MoNi6Sb (space group #25)
functional: r²SCAN
Ni–Ni nearest-neighbor distance: 2.47 Å
nearest-neighbour bond length d(Mo–Ni): 2.53 Å
nearest-neighbour bond length d(Ni–Sb): 2.55 Å

C19H12N2O2S (space group #2)
functional: r2SCAN+rVV10
nearest-neighbour bond length d(C–H): 1.08 Å
nearest-neighbour bond length d(O–N): 1.23 Å
nearest-neighbour bond length d(C–N): 1.29 Å
C–C nearest-neighbor distance: 1.38 Å
nearest-neighbour bond length d(N–S): 1.66 Å

KAgCrCl6 (space group #5)
functional: r2SCAN+U+rVV10
nearest-neighbour bond length d(Cr–Cl): 2.31 Å
nearest-neighbour bond length d(Ag–Cl): 2.48 Å
nearest-neighbour bond length d(K–Cl): 3.06 Å

Y4BiAs2Te (space group P2/m)
functional: r2SCAN+rVV10
nearest-neighbour bond length d(Y–As): 2.89 Å
nearest-neighbour bond length d(Y–Bi): 3.10 Å
nearest-neighbour bond length d(Y–Te): 3.12 Å

Tl4Nb2S11 (space group #2)
functional: r2SCAN+rVV10
S–S nearest-neighbor distance: 2.07 Å
nearest-neighbour bond length d(Nb–S): 2.28 Å
nearest-neighbour bond length d(Tl–S): 2.95 Å

PbGe5Br12 (space group #12)
functional: r2SCAN+rVV10
nearest-neighbour bond length d(Ge–Br): 2.81 Å
nearest-neighbour bond length d(Pb–Br): 3.01 Å

Li2LaNpF8 (space group #82)
functional: r2SCAN+U
nearest-neighbour bond length d(Li–F): 1.89 Å
nearest-neighbour bond length d(Np–F): 2.39 Å
nearest-neighbour bond length d(La–F): 2.40 Å

NiAg3Au12 (space group P4/mmm)
functional: r²SCAN
Au–Au nearest-neighbor distance: 2.80 Å
nearest-neighbour bond length d(Ni–Au): 2.80 Å
nearest-neighbour bond length d(Ag–Au): 2.89 Å

AcRuIrSi2 (space group I-4m2)
functional: r²SCAN
nearest-neighbour bond length d(Ir–Si): 2.39 Å
nearest-neighbour bond length d(Ru–Si): 2.39 Å
nearest-neighbour bond length d(Ac–Si): 3.35 Å

Rb3SbCl6 (space group #14)
functional: r2SCAN+rVV10
nearest-neighbour bond length d(Sb–Cl): 2.65 Å
nearest-neighbour bond length d(Rb–Cl): 3.15 Å

BaCo4Sb2O12 (space group I4/m)
functional: r2SCAN+U
nearest-neighbour bond length d(Co–O): 1.88 Å
nearest-neighbour bond length d(Sb–O): 1.94 Å
nearest-neighbour bond length d(Ba–O): 2.71 Å

KLi2VCl6 (space group R-3)
functional: r2SCAN+U+rVV10
nearest-neighbour bond length d(V–Cl): 2.40 Å
nearest-neighbour bond length d(Li–Cl): 2.48 Å
nearest-neighbour bond length d(K–Cl): 3.11 Å

Ba8Ta7O24 (space group P3m1)
functional: r²SCAN
nearest-neighbour bond length d(Ta–O): 1.85 Å
nearest-neighbour bond length d(Ba–O): 2.63 Å

Y6SnP3S2 (space group C2/m)
functional: r²SCAN
nearest-neighbour bond length d(Y–P): 2.76 Å
nearest-neighbour bond length d(Y–S): 2.83 Å
nearest-neighbour bond length d(Y–Sn): 2.97 Å

MgCoIrSn (space group #216)
functional: r²SCAN
nearest-neighbour bond length d(Co–Sn): 2.71 Å
nearest-neighbour bond length d(Mg–Co): 2.71 Å
nearest-neighbour bond length d(Mg–Ir): 2.71 Å

Sc2WNi9 (space group #123)
functional: r²SCAN
Ni–Ni nearest-neighbor distance: 2.50 Å
nearest-neighbour bond length d(W–Ni): 2.50 Å
nearest-neighbour bond length d(Sc–Ni): 2.55 Å

C6H7O3F (space group P1)
functional: r2SCAN+rVV10
nearest-neighbour bond length d(C–H): 1.09 Å
nearest-neighbour bond length d(C–F): 1.39 Å
nearest-neighbour bond length d(C–O): 1.42 Å

Sr2CoMoO6 (space group C2/m)
functional: r2SCAN+U
nearest-neighbour bond length d(Mo–O): 1.91 Å
nearest-neighbour bond length d(Co–O): 2.08 Å
nearest-neighbour bond length d(Sr–O): 2.53 Å

Hf2Nb3Ga4 (space group #14)
functional: r²SCAN
Ga–Ga nearest-neighbor distance: 2.50 Å
nearest-neighbour bond length d(Nb–Ga): 2.59 Å
nearest-neighbour bond length d(Hf–Ga): 2.74 Å

La4YSe5 (space group #139)
functional: r2SCAN+rVV10
nearest-neighbour bond length d(Y–Se): 2.87 Å
nearest-neighbour bond length d(La–Se): 3.01 Å

Rb2GaBS4 (space group #70)
functional: r2SCAN+rVV10
nearest-neighbour bond length d(B–S): 1.97 Å
nearest-neighbour bond length d(Ga–S): 2.26 Å
nearest-neighbour bond length d(Rb–S): 3.38 Å

AlPO4 (space group #5)
functional: r²SCAN
nearest-neighbour bond length d(P–O): 1.52 Å
nearest-neighbour bond length d(Al–O): 1.73 Å

CsPbInF6 (space group Imma)
functional: r²SCAN
nearest-neighbour bond length d(In–F): 2.06 Å
nearest-neighbour bond length d(Pb–F): 2.39 Å
nearest-neighbour bond length d(Cs–F): 3.09 Å

Nb2MoO8 (space group #1)
functional: r²SCAN
nearest-neighbour bond length d(Mo–O): 1.72 Å
nearest-neighbour bond length d(Nb–O): 1.78 Å